At the rVV10 level, SiS (Cmc21) (+2.25% strain along the [100] axis, no transverse cell relaxation) shows an E(ε) − E(0) of 5.462 meV atom⁻¹ and a uniaxial stress (tension positive) of 3.496 GPa.
According to HSE06 hybrid DFT, AuCuK2Cl6 (I4/mmm) has a calculated Eg (direct) of 0.712 eV.
At the MACE-MPA-0+D3(BJ) (machine-learned potential) level, RbLiMoO4 (P31c) (+0.5% biaxial strain in the (0001) plane) shows an atomic volume of 18.5 Å3/atom.
At the DFT (PBEsol) level, Ni7AuAl4 (Pm) shows a ΔEf of -0.49 eV/atom.
According to r2SCAN meta-GGA, D019 SnV3 (-1.5% biaxial strain in (0001), no Poisson relaxation) has a density of electronic states g(E) within roughly 0.2 eV on either side of the Fermi level of 1.178 states/eV per atom, an E(ε) − E(0) of 8.156 meV atom⁻¹ and a mean in-plane stress σ∥ (positive = tensile) of -5.618 GPa.
According to PBEsol+SOC, Mn3Sn (Fm-3m) (remark: not the ground state) has a density of electronic states g(E) within roughly 0.2 eV on either side of the Fermi level of 1.363 states/eV per atom, a maximum atom-resolved spin moment of 3.144 μB and a largest orbital moment magnitude on any atom of 0.016 μB. Experimentally, Mn3Sn (phase not stated) has an ordered moment of 3 μB (for Mn, approximate, non-collinear 120 degree order).
At the SOGGA level, Na2TeF6 (P312) shows an E_onset (α = 10 μm⁻¹) of 3.926 eV, a reflectance R at λ = 589 nm of 7.087 %, a refractive index at a wavelength of 589 nm of 1.726, a k at 589 nm of 0.000, a refractive index at a wavelength of 193 nm of 1.679 and a k at 193 nm of 0.153.
At the r2SCAN meta-GGA level, Zn2Rh4TiGe (P4/mmm) (+2% (001) biaxial strain) (remark: doubtful) shows an E(ε) − E(0) of 7.466 meV atom⁻¹.